r2SCAN+rVV10 predicts that tetragonal IrNiSn$_{4}$ (P4/mmm) has a ΔE$_{f}$ of -0.25 eV atom⁻¹. LDA predicts that cubic Mg$_{2}$C (Fm$\bar{3}$m) has a ΔE$_{f}$ of 0.61 eV atom⁻¹.